We ran PBE+D3(BJ) on In2Ga2TeS3 (R3m) (remark: doubtful: the cell and its end members may not have kept one structure) and found that its InGaS2–InGaTe2 mixing energy (R3m endmembers as reference) is 61.80 meV per atom.
We ran PBE+D3(BJ) on InGaTeS (R3m) (remark: doubtful: the cell and its end members may not have kept one structure) and found that its InGaS2–InGaTe2 mixing energy (R3m endmembers as reference) is 94.78 meV per atom.